DFT results

Calculations on Mn on Ga's site next to interstitial F in wurtzite GaN (space group P63mc) (charge +1, spin 1, about Cs symmetry, nucleus: Mn with 1 F at 1.85 Å and 4 N at 1.87 to 1.91 Å, part of the defect and with the most spin) with PBEsol on HSE06 geometries (remark: not checked against measurements; may be spin-contaminated) yield a manganese-55 quadrupolar coupling constant of -60.3 MHz.